DFT results

lithium indium ditelluride (No. 26), gap: G0W0, wavelength: 589, thickness: 500 / r2SCAN+rVV10 with independent particles and G0W0's gap / spread of the onset of absorption between polarisations 0.17 eV / absorption coefficient at 589 nm 0.00 per μm / limiting solar efficiency of a film 500 nm thick 14.9 % / electronic permittivity by independent particles 6.10